First-principles data

| Crystal | Case | Theory | Remark | Result |
|---|---|---|---|---|
| antipolar orthorhombic (Pbca) Hf0.5Zr0.5O2 with Ta on 12.5% of the cation sites and N on 6.25% of the anion sites | stress-free, one quasi-random Hf14Zr14Ta4O60N4 cell | HSE06 on r2SCAN+rVV10 geometries | not checked against measurements | theoretical band gap (counting any defect levels) 4.20 eV |
| layered hexagonal AlN alloyed with Y (8.33% of the cation sublattice), flat layers imposed | +1% biaxial strain relative to the wurtzite phase's (0001) plane, one Al44Y4N48 SQS cell | DFT (LDA) | the same calculation in HSE06 missed its lab check | theoretical band gap (counting any defect levels) 2.56 eV |
| cation–anion codoped Pca2₁ Hf0.5Zr0.5O2 (Y on 12.5% of cation sites, F on 6.25% of anion sites) | zero stress, single Hf14Zr14Y4O60F4 SQS cell, homogeneous polarization switching with polar and spacer layers interchanged | HSE06 on r2SCAN+rVV10 geometries | - | theoretical band gap (at the transition state) 5.65 eV |
| perovskite BaZrO3 with 1 Mg and 1 W both substituting for Zr per 8 formula units | lowest in energy of the arrangements tried, relaxed to σij = 0, C2/m space group | DD-PBE0 on r2SCAN+rVV10 geometries | not checked against measurements; its symmetry isn't settled | theoretical band gap 3.66 eV |
| B3-type AlN with cation-site occupancies of 25% Zn and 8.33% Mo | zero pressure, one Al32Zn12Mo4N48 SQS | DFT (LDA) | the same calculation in HSE06 missed its lab check | theoretical band gap (counting any defect levels) 0.48 eV |
| B3-type ZnO with cation-site occupancies of 4.17% Na and 4.17% In | zero pressure, one Zn44Na2In2O48 SQS | DFT (r2SCAN) | the same calculation in HSE06 missed its lab check | theoretical band gap (counting any defect levels) 0.72 eV |
| SrZrO3 (perovskite, 8 f.u.) with W-for-Zr substitution (×1) and Sr vacancy (×1) | stress-free P1 structure, lowest-energy arrangement identified | DFT-PBEsol | not checked against measurements | theoretical band gap 2.50 eV |
| rock-salt CaO with 4 Be for Ca in 16 formula units | one quasi-random cell, stress-free, space group P1 | DD-PBE0 on r2SCAN+rVV10 geometries | not checked against measurements | theoretical band gap 6.75 eV |
| polar orthorhombic (Pca21) Hf0.5Zr0.5O2 with N on 3.12% of the anion sites and compensating vacancies on 1.56% of the O sites | (111) film, -2% biaxial strain, one Hf16Zr16O61N2 SQS, lowest-barrier unconstrained switching path found, 32 f.u. | HSE06 on r2SCAN+rVV10 geometries | - | theoretical band gap (at the transition state) 4.76 eV |
| polar orthorhombic (Pca21) Hf0.5Zr0.5O2 with Zn on 3.12% of the cation sites and compensating vacancies on 1.56% of the O sites | (001) film at +2% biaxial strain, one quasi-random Zr16Hf15ZnO63 cell, lowest unconstrained path found for polarization reversal in 32 formula units | HSE06 on r2SCAN+rVV10 geometries | - | theoretical band gap (at the transition state) 5.15 eV |
| a bilayer of BiTeI (Te-Bi-I from the bottom) on BiTeI (I-Bi-Te from the bottom) in AcB CbA stacking | sites lettered from the bottom, anions in capitals | HSE06 on r2SCAN+rVV10 geometries | not checked against measurements | theoretical band gap 1.76 eV |
| polar orthorhombic (Pca2_1) Hf0.5Zr0.5O2, Al on 3.12% of cation sites, Sc on 3.12% of cation sites, compensating O vacancies on 1.56% of O sites | zero stress, single Hf15Zr15AlScO63 SQS cell, homogeneous polarization switching with polar and spacer layers interchanged | HSE06 on r2SCAN+rVV10 geometries | another path to the same state is lower | theoretical band gap (at the transition state) 5.50 eV |